compound; symmetry; system; method; calculated bandgap [eV]
Mg8Bi; I4/mmm; (001) surface, 8.9 Å film; HSEsol+SOC; 0.00
IrCuZnGa; I-4m2; (100) surface, 3.8 Å film; HSE12; 0.00